DFT results

1. Nb(100)/Xe(100) interface: r²SCAN+rVV10 shortest nearest-neighbour distance across the interface 3.53 Å, interface dipole (ID) 1.18 eV
2. WSe2 on WS2: r²SCAN+rVV10 areal binding energy 17.7 meV Å⁻², interlayer distance d 3.49 Å, interfacial dipole shift -0.0292 eV
3. NbBO4(110) deposited on TlI(010): r²SCAN+rVV10 with HSE06 band edges band offset VBM(NbBO4) − VBM(TlI) -3.74 eV, band offset CBM(NbBO4) − CBM(TlI) -1.68 eV
4. PbClF(001)/Ge(100) interface, coincidence cell 3: r²SCAN+rVV10 work of separation W_sep 0.412 J/m2, shortest nearest-neighbour distance across the interface 2.54 Å, interface dipole (ID) 0.264 eV